## WMoRuRh in Pmmm, #47
r2SCAN results
N(E_F) including spin-orbit coupling: 0.69 per eV per atom